Computed values

compound; space group; case; theory; remark; electron affinity (EA) [eV]
4H-germanium; -; (0001) facet, H-passivated thin film, t = 6.7 Å; GGA-PBEsol; -; 3.82
wurtzite aluminum phosphide; P63mc; (11-20) facet, slab thickness = 7.8 Å; DFT-LDA; -; 3.97
GeSiN2O; Cm; (010) facet, slab thickness = 4.5 Å; GGA-PBEsol; -; 5.54
platinum disulfide; P-3m1; two-dimensional (2D) nanosheet, 3 ML; DFT-LDA; -; 5.04
ilmenite-type sodium niobate; -; (10-11) facet, slab thickness = 17.9 Å; HSE03; -; 2.38
Cu3In2AlO6; C2/m; (100) facet, slab thickness = 21.1 Å; PBE+U+D3(BJ); -; 5.56
CdHgZn3S5; R3m; (11-20) surface, 7.8 Å film; GGA-PBE; -; 4.17
silicon arsenide; -; two-dimensional (2D) nanosheet; vdW-DF-cx; -; 3.84
MnBi2S2Te2; R3m; two-dimensional (2D) nanosheet, 1L nanosheet; rev-vdW-DF2; doubtful; 3.97
GaAlNAs; P3m1; (11-20) surface, 7.0 Å film; GGA-PBE; -; 3.92
zirconium titanate; I-4m2; (100) facet, slab thickness = 7.8 Å; LDA+U; -; 3.74
In3PAs2; Imm2; (010) facet, slab thickness = 6.3 Å; WC; -; 4.51